First-principles data

Compound, Space group, Theory, Result, expt.
Pb2TiO3, P21/m, r²SCAN+U+rVV10, ΔE_f -2.09 eV/atom, -
CuSe, "P-3m1, No. 164", r²SCAN+rVV10, density ρ 6.10 g cm⁻³; cohesive energy per atom 3.61 eV/atom; DOS at E_F 0.51 per eV per atom, "CuSe (P63/mmc): density = 5.99 g/cm³ (298 K), cohesive energy = 603 kJ/mol, or 3.12 eV per atom (heats of formation)"